Computed values

FrP₃O₈ (P3̄)
functional: DFT (r2SCAN)
mean atoms-in-molecules (AIM) charge on Fr: 0.93 e
mean atoms-in-molecules (AIM) charge on P: 3.89 e
mean atoms-in-molecules (AIM) charge on O: -1.58 e

YHoCs₂Se₄ (P2/m)
functional: r2SCAN+rVV10
mean atoms-in-molecules (AIM) charge on Cs: 0.77 e
mean atoms-in-molecules (AIM) charge on Ho: 1.91 e
mean atoms-in-molecules (AIM) charge on Y: 1.98 e
mean atoms-in-molecules (AIM) charge on Se: -1.36 e

Ca₂GeS₄ (Ama2)
functional: DFT (r2SCAN)
mean atoms-in-molecules (AIM) charge on Ca: 1.56 e
mean atoms-in-molecules (AIM) charge on Ge: 1.41 e
mean atoms-in-molecules (AIM) charge on S: -1.13 e

CuCaKF₆ (Imma)
functional: DFT (r2SCAN)
mean atoms-in-molecules (AIM) charge on K: 0.92 e
mean atoms-in-molecules (AIM) charge on Ca: 1.70 e
mean atoms-in-molecules (AIM) charge on Cu: 1.75 e
mean atoms-in-molecules (AIM) charge on F: -0.73 e

C₂₆H₃₂F₂S₂ (P1̄)
functional: r2SCAN+rVV10
mean atoms-in-molecules (AIM) charge on C: 0.02 e
mean atoms-in-molecules (AIM) charge on H: 0.01 e
mean atoms-in-molecules (AIM) charge on S: 0.23 e
mean atoms-in-molecules (AIM) charge on F: -0.69 e

RhAu2Bi8 (C2/m)
functional: r2SCAN+rVV10
mean atoms-in-molecules (AIM) charge on Rh: -0.54 e
mean atoms-in-molecules (AIM) charge on Au: -0.54 e
mean atoms-in-molecules (AIM) charge on Bi: 0.20 e

PtNb₅Ta₂ (I4/mmm)
functional: DFT (r2SCAN)
mean atoms-in-molecules (AIM) charge on Ta: -0.06 e
mean atoms-in-molecules (AIM) charge on Nb: 0.40 e
mean atoms-in-molecules (AIM) charge on Pt: -1.86 e

SnTe₂ (I4̄2d)
functional: r2SCAN+rVV10
mean atoms-in-molecules (AIM) charge on Sn: 0.77 e
mean atoms-in-molecules (AIM) charge on Te: -0.39 e

C6H15AgF6N3P (P-1)
functional: r2SCAN+rVV10
mean atoms-in-molecules (AIM) charge on Ag: 0.55 e
mean atoms-in-molecules (AIM) charge on C: 0.18 e
mean atoms-in-molecules (AIM) charge on P: 3.99 e
mean atoms-in-molecules (AIM) charge on N: -1.09 e
mean atoms-in-molecules (AIM) charge on H: 0.17 e
mean atoms-in-molecules (AIM) charge on F: -0.83 e

In3Te (P4/mmm)
functional: r2SCAN+rVV10
mean atoms-in-molecules (AIM) charge on In: 0.25 e
mean atoms-in-molecules (AIM) charge on Te: -0.76 e

Al₅PdRu₄ (P4/mmm)
functional: DFT (r2SCAN)
mean atoms-in-molecules (AIM) charge on Ru: -2.18 e
mean atoms-in-molecules (AIM) charge on Pd: -1.46 e
mean atoms-in-molecules (AIM) charge on Al: 2.04 e

In₄ZnAu₃Ba₂ (P4̄m2)
functional: DFT (r2SCAN)
mean atoms-in-molecules (AIM) charge on Ba: 1.31 e
mean atoms-in-molecules (AIM) charge on Au: -1.11 e
mean atoms-in-molecules (AIM) charge on Zn: -0.19 e
mean atoms-in-molecules (AIM) charge on In: 0.23 e

Pd₅CuSe₈ (F4̄3m)
functional: DFT (r2SCAN)
mean atoms-in-molecules (AIM) charge on Cu: 0.46 e
mean atoms-in-molecules (AIM) charge on Pd: 0.28 e
mean atoms-in-molecules (AIM) charge on Se: -0.23 e

Bi₂ZnFr₄ (C222₁)
functional: r2SCAN+rVV10
mean atoms-in-molecules (AIM) charge on Fr: 0.66 e
mean atoms-in-molecules (AIM) charge on Zn: -0.11 e
mean atoms-in-molecules (AIM) charge on Bi: -1.27 e

Zn₂PdMg₃ (P4/mmm)
functional: DFT (r2SCAN)
mean atoms-in-molecules (AIM) charge on Mg: 1.56 e
mean atoms-in-molecules (AIM) charge on Pd: -1.86 e
mean atoms-in-molecules (AIM) charge on Zn: -1.41 e

PbSrBaO₄ (Cmcm)
functional: DFT (r2SCAN)
mean atoms-in-molecules (AIM) charge on Ba: 1.55 e
mean atoms-in-molecules (AIM) charge on Sr: 1.63 e
mean atoms-in-molecules (AIM) charge on Pb: 2.11 e
mean atoms-in-molecules (AIM) charge on O: -1.32 e

NbCr₂Ba₃O₉ (P3̄m1)
functional: r2SCAN+U
mean atoms-in-molecules (AIM) charge on Ba: 1.58 e
mean atoms-in-molecules (AIM) charge on Cr: 1.98 e
mean atoms-in-molecules (AIM) charge on Nb: 2.78 e
mean atoms-in-molecules (AIM) charge on O: -1.27 e

AcRbF₄ (P4/mmm)
functional: DFT (r2SCAN)
mean atoms-in-molecules (AIM) charge on Rb: 0.91 e
mean atoms-in-molecules (AIM) charge on Ac: 2.48 e
mean atoms-in-molecules (AIM) charge on F: -0.85 e

Ru₂YLaSi₂ (P4mm)
functional: DFT (r2SCAN)
mean atoms-in-molecules (AIM) charge on La: 1.31 e
mean atoms-in-molecules (AIM) charge on Y: 1.55 e
mean atoms-in-molecules (AIM) charge on Ru: -1.07 e
mean atoms-in-molecules (AIM) charge on Si: -0.36 e

Y3CuAl5 (P-62m)
functional: DFT (r2SCAN)
mean atoms-in-molecules (AIM) charge on Y: 1.48 e
mean atoms-in-molecules (AIM) charge on Cu: -1.62 e
mean atoms-in-molecules (AIM) charge on Al: -0.57 e

SnClF (Pnma)
functional: r2SCAN+rVV10
mean atoms-in-molecules (AIM) charge on Sn: 1.49 e
mean atoms-in-molecules (AIM) charge on Cl: -0.68 e
mean atoms-in-molecules (AIM) charge on F: -0.81 e

CrFeCuTe₄ (P4₁22)
functional: DFT (r2SCAN)
mean atoms-in-molecules (AIM) charge on Cu: 0.22 e
mean atoms-in-molecules (AIM) charge on Fe: 0.61 e
mean atoms-in-molecules (AIM) charge on Cr: 0.99 e
mean atoms-in-molecules (AIM) charge on Te: -0.46 e

GaRhNiMg (F4̄3m)
functional: DFT (r2SCAN)
mean atoms-in-molecules (AIM) charge on Mg: 1.60 e
mean atoms-in-molecules (AIM) charge on Ni: -0.54 e
mean atoms-in-molecules (AIM) charge on Rh: -1.29 e
mean atoms-in-molecules (AIM) charge on Ga: 0.23 e

ThTe2At2 (C2/m)
functional: r2SCAN+rVV10
mean atoms-in-molecules (AIM) charge on Th: 2.00 e
mean atoms-in-molecules (AIM) charge on Te: -0.46 e
mean atoms-in-molecules (AIM) charge on At: -0.54 e

Ga₃Pt₂Y₂ (C2/m)
functional: DFT (r2SCAN)
mean atoms-in-molecules (AIM) charge on Y: 1.70 e
mean atoms-in-molecules (AIM) charge on Pt: -1.69 e
mean atoms-in-molecules (AIM) charge on Ga: -0.01 e

Cu₄Pd₃Ti₄ (Immm)
functional: DFT (r2SCAN)
mean atoms-in-molecules (AIM) charge on Ti: 1.35 e
mean atoms-in-molecules (AIM) charge on Pd: -1.12 e
mean atoms-in-molecules (AIM) charge on Cu: -0.51 e

Zn₂FeMn (Cmmm)
functional: DFT (r2SCAN)
mean atoms-in-molecules (AIM) charge on Mn: 0.34 e
mean atoms-in-molecules (AIM) charge on Fe: 0.05 e
mean atoms-in-molecules (AIM) charge on Zn: -0.20 e

C14H15NO2 (P21)
functional: r2SCAN+rVV10
mean atoms-in-molecules (AIM) charge on C: 0.18 e
mean atoms-in-molecules (AIM) charge on H: 0.07 e
mean atoms-in-molecules (AIM) charge on O: -1.11 e
mean atoms-in-molecules (AIM) charge on N: -1.33 e

Rh₄Y₃Ca (P4/mmm)
functional: DFT (r2SCAN)
mean atoms-in-molecules (AIM) charge on Ca: 1.28 e
mean atoms-in-molecules (AIM) charge on Y: 1.60 e
mean atoms-in-molecules (AIM) charge on Rh: -1.52 e

TcThBa₂O₆ (Fm3̄m)
functional: DFT (r2SCAN)
mean atoms-in-molecules (AIM) charge on Ba: 1.58 e
mean atoms-in-molecules (AIM) charge on Th: 2.63 e
mean atoms-in-molecules (AIM) charge on Tc: 2.13 e
mean atoms-in-molecules (AIM) charge on O: -1.32 e

Mg3Te2Se (Cc)
functional: r2SCAN+rVV10
mean atoms-in-molecules (AIM) charge on Mg: 1.62 e
mean atoms-in-molecules (AIM) charge on Te: -1.60 e
mean atoms-in-molecules (AIM) charge on Se: -1.66 e

ScCuBaS₃ (Cmcm)
functional: DFT (r2SCAN)
mean atoms-in-molecules (AIM) charge on Ba: 1.48 e
mean atoms-in-molecules (AIM) charge on Cu: 0.44 e
mean atoms-in-molecules (AIM) charge on Sc: 1.86 e
mean atoms-in-molecules (AIM) charge on S: -1.26 e